tetragonal MgMnSe2 [#115], +2% biaxial strain in the (001) plane, other dimensions held / LDA (remark: doubtful) / CBM effective mass: 2.29 m0
triclinic C14H14Br2N2OZn [#2] / r2SCAN+D3(BJ) (remark: doubtful: the cell isn't fully relaxed) / CBM effective mass: 6.21 m0